Computed values

vacancy on the O sublattice at the 180° ferroelectric domain wall on (010) in polar orthorhombic (Pca2₁) Hf₀.₅Zr₀.₅O₂, wall: locally Pbca with tetragonal pattern reversed and polar layers in register, cation order: alternating planes along c, charge: +2, defect position: (0.25, 0.75, 0.25) in nonpolar parent cell, site: O (CN 3), wall area per defect: 53 Å², wall motion: O crosses cation plane / HSE06 on r²SCAN+rVV10 geometries (remark: not checked against measurements; uncorrected for its images' field, which can attract the wall) / ΔE‡ of the domain-wall step through the defect, easier direction: 1.009 eV / migration barrier for the domain-wall step through the defect, harder direction: 1.113 eV / overall energy barrier for the domain wall to pass the defect, easier direction: 1.177 eV / overall barrier to wall passage through the defect, higher-barrier direction: 1.177 eV
Hf substituting for Al at the 180° domain wall on (101̄0) in wurtzite AlN, IDB*-type zigzag wall, -2% biaxial c-plane strain, defect charge +1, wall area per defect 92 Å², migration under a flat-wall constraint / PBEsol on r²SCAN+rVV10 geometries (remark: not checked against measurements; uncorrected for its images' field, which can attract the wall) / ΔE‡ of the domain-wall step through the defect, easier direction: 3.247 eV / migration barrier for the domain-wall step through the defect, harder direction: 3.368 eV / overall energy barrier for the domain wall to pass the defect, easier direction: 3.625 eV / overall barrier to wall passage through the defect, higher-barrier direction: 3.638 eV
Sc in place of Al at the 180° domain wall on (21-30) in wurtzite AlN, an IDB* with a kink every 2½ cells, whose step moves those kinks, at +4% biaxial strain across the polar axis, charge 0, one defect per 83 Å² of wall / PBEsol on r²SCAN+rVV10 geometries (remark: not checked against measurements) / ΔE‡ of the domain-wall step through the defect, easier direction: 0.435 eV / migration barrier for the domain-wall step through the defect, harder direction: 0.441 eV / overall energy barrier for the domain wall to pass the defect, easier direction: 0.735 eV / overall barrier to wall passage through the defect, higher-barrier direction: 0.767 eV / clean-wall barrier for an equal wall area: 0.581 eV